[r2SCAN-D4//PBE0-D3(BJ)] gas-phase reaction Al(C2H5)I2 → Al(C2H5)I + I (remark: not checked against measurements): reaction enthalpy at 298 K = 330.7 kJ mol⁻¹
[r2SCAN on r2SCAN+rVV10 geometries] hydroxylated monoclinic HfO2(-111), with 2.3 terminal OH and 2.3 bridging OH per nm², C atom (in C3H7Cl2Si; bonded to 2 H and 2 C) of reacted Si(nPr)Cl3 (split into C3H7Cl2Si (on Hf and O) and Cl (on Hf)), coverage 0.76 per nm² (remark: other products may be lower): ground-state QTAIM charge of C = 0.06 e, Bader charge on core-ionised C, counting the hole's positive charge = -1.06 e, Bader electron gain ΔN of the adsorbate in response to core ionization (overestimates the transferred charge) = 0.12
[DFT (r2SCAN)] Ag (Fm-3m), free-standing 0.44 nm thick (110) film, 3 atomic layers, 300 K, current along [001] (remark: not checked against measurements): ballistic electrical conductance per unit transverse length = 5.21 G₀/nm, conductance per unit cross-section in the ballistic limit = 0.928 ×10¹⁵ S/m², ballistic conductance per area normalized to the bulk value = 1.08, ratio of electrical conductivity to that of the bulk for a common constant relaxation time = 0.936
[r2SCAN+rVV10] Y substituting for Al at the 180° domain wall on (21-30) in wurtzite AlN, an IDB* with a kink every 2½ cells, whose step moves those kinks, at +4% biaxial strain across the polar axis, charge 0, one defect per 83 Å² of wall (remark: not checked against measurements): defect–domain-wall binding energy (positive = attractive) = 0.187 eV, unsigned energy difference of the defect between the two domains = 0.000 eV
[harmonic transition-state theory on optB88-vdW//rev-vdW-DF2] the reaction CHNH* → HCN* + H* on Ni/Si-terminated NiSi(111) (remark: the same calculation in rev-vdW-DF2 missed its lab check on barriers): log10 of the rate constant of the forward reaction in s⁻¹ at 200 °C = 0.6, log10 of the rate constant of the forward reaction in s⁻¹ at 300 °C = 3.0, log10 of the rate constant of the forward reaction in s⁻¹ at 400 °C = 4.6, log10(k_rev/s⁻¹) at 300 °C, per site at unit coverages = -0.5
[TASK on r2SCAN geometries] F-43m SiGe host with antimony incorporated at 3.7% of the silicon lattice positions (8.7×10²⁰ cm⁻³), ordered alloy, periodic array of neutral dopants, at the undoped r2SCAN lattice, no spin-orbit coupling (remark: not checked against measurements): cell volume times rms matrix element of the dopant potential between conduction states separated by 1.07 Å⁻¹ and lying 0.12 eV from the band edge = 35 eV Å³
[DD-RSH-CAM] YAG (Y3Al5O12) (Ia-3d), Zr on Al's site, on the 16a site with 6 O neighbours at a mean 1.92 Å (remark: a lower state may be missing; the carriers may be the host's own; a charge may not be stable; a further charge may be stable; this method missed its lab check): lowest stable charge state = -1 e
[binary-encounter-Bethe (BEB) theory on Hartree-Fock orbitals with an ωB97M-V threshold] gaseous dmamp, name: 1-dimethylamino-2-methyl-2-propoxyl radical (remark: not checked against measurements): 50 eV total electron ionisation (EI) cross-section = 17.0 Å², 70 eV total electron ionisation (EI) cross-section = 18.5 Å², 100 eV total electron ionisation (EI) cross-section = 18.3 Å², 200 eV total electron ionisation (EI) cross-section = 14.9 Å², 500 eV total electron ionisation (EI) cross-section = 8.85 Å², 1000 eV total electron ionisation (EI) cross-section = 5.39 Å²
[DFT-PBEsol] a fault with a vector of about [0 -0.15 0.33], which began as the W-rich antiphase boundary on (0 0 1) with displacement vector 1/3[0 0 1] in C11b WSi2 (remark: not checked against measurements; it slid to another displacement vector as it relaxed): areal energy of the APB, μ_Si equal to the energy per atom of elemental Si = 2.534 J/m2
[scalar-relativistic r2SCAN] pair of neutral C and Ir atoms in vacuum, lowest electronic state found: HOMO energy at 1.1 Å = -4.98 eV, HOMO energy at 1.2 Å = -5.27 eV, HOMO energy at 1.3 Å = -5.54 eV, HOMO energy at 1.4 Å = -5.58 eV
[r2SCAN+rVV10] hydrogen-terminated GaN(0001) surface, reaction Ga(CH3)3(g) + H* → Ga(CH3)2* + CH4(g) (exchange with a surface group; the molecule's C atom bonds to the surface group's H atom, and the rest of the molecule stays on the surface) at a surface Ga atom, H on three top atoms in four, 1.05 nm² cell (remark: other bonds change too): ΔZPE‡ from the initial state of the path = -0.08 eV, zero-point energy correction to the transition-state energy relative to the separated reactants = 0.01 eV
[DFT-PBEsol] Al3Ni (#62), antisite mixing between the sublattices, long-range order parameter 0.75, where 1 is ordered and 0 random: typical nearest-neighbour Ni–Ni separation = 3.05 Å, typical distance d(Ni–Al) to the closest Al atom = 2.38 Å, typical nearest-neighbour Al–Al separation = 2.67 Å
[LAK on r2SCAN geometries] In-Ga-Zn oxide (amorphous, 2:1:2 metal atomic ratio), O atom (bonded to 2 Ga and 1 Zn; 2.87 Å from the defect) at an O vacancy (charge +2; the missing O was bonded to 2 Ga and 1 Zn; nearest metals Zn at 2.1 Å, Ga at 2.3 Å, Ga at 2.8 Å, Zn at 3.1 Å and In at 3.1 Å) (remark: such values missed their lab check; a learned potential made the glass): ¹⁷O quadrupole coupling constant (C_Q) = 5.25 MHz
[r2SCAN ΔSCF on r2SCAN+rVV10 geometries] bare Ru(0001) slab, Ru atom (in C9H9O3Ru; bonded to 7 C) of the adsorbed product of the step Ru(dmbd)(CO)3 → C9H9O3Ru* + H* (Ru(dmbd)(CO)3 dissociates at a C-H bond of one of the diene's methyls; dmbd = 2,3-dimethylbutadiene), coverage 0.99 per nm² (remark: not checked against measurements; the product may have lower forms; less sure for a transition metal in a compound): initial-state part of the Ru 3d5/2 shift (relative to Ru bonded to 7 C in gaseous Ru(dmbd)(CO)3, after adding the adsorbate-free surface's work function) = 1.16 eV
[r2SCAN+rVV10 with HSE06 band edges] 2H-WSe2, B substitutional on W (remark: this method missed its lab check on levels): ZPL (e⁻ capture at q = 0) = 0.88 eV, Franck–Condon relaxation energy on electron trapping by the 0 charge state = 0.09 eV, avg. phonon energy (e⁻ capture at q = 0) = 19 meV, lower bound on the electron–phonon coupling strength (Huang–Rhys S) for electron capture at defect charge 0 = 4.9, classical electron capture barrier for charge state 0 = 1.63 eV, PL FWHM (300 K, electron capture, initial charge 0) = 0.17 eV
[DFT (r2SCAN)] periclase (MgO), Nb substitutional on Mg, in its lowest form at each charge (remark: not checked against measurements): relaxation volume at charge +3, Fermi level at the top of the valence band = 12.3 Å³, defect relaxation volume in charge state +3 at EF = E_CBM = 41.7 Å³, sensitivity of the defect formation energy to biaxial tensile strain in the (001) plane, charge state +3, electron chemical potential at the VBM = -178 meV/%, strain coefficient of the formation energy for uniaxial stress along [110], tension positive, charge state q = +3, EF = VBM = -84 meV/%